{"formula": "Y2CuAu3", "sg": "P4mm", "xc": "r²SCAN", "volume-specific absorption cross-section σ_abs/V of a small sphere in H₂O (400–700 nm) [μm²/μm³]": 17, "volume-specific absorption cross-section σ_abs/V of a small sphere in H₂O (700–1350 nm) [μm²/μm³]": 6.1}
{"formula": "Y2MgCoO6", "sg": "R-3, #148", "xc": "r2SCAN+U", "density [g/cm³]": 5.57}
{"formula": "Na2CuCrF7", "sg": "Pnma, #62", "xc": "HSE06", "calculated min. direct gap [eV]": 4.33}
{"formula": "Cs3Ag2PbBr9", "sg": "P-3m1, #164", "xc": "r2SCAN+rVV10", "cesium 5p occupation number per atom": 6.0, "occupied Cs 5p band centre relative to E_F [eV]": -7.36, "silver 4d occupation number per atom": 9.7, "occupied Ag 4d band centre relative to E_F [eV]": -3.44, "lead 6s occupation number per atom": 1.8, "occupied Pb 6s band centre relative to E_F [eV]": -7.32}